Calculated properties

AlGa₈Mg₂ [P4/mmm] / r²SCAN / width of the energy range where the principal components of Re ε differ in sign 0.00 eV / average interband dielectric loss factor ε″ over the 800–2500 nm band 84
Rh₄Sc₄Y₅ [I4/m] / r²SCAN / width of the energy range where the principal components of Re ε differ in sign 0.00 eV / average interband dielectric loss factor ε″ over the 800–2500 nm band 37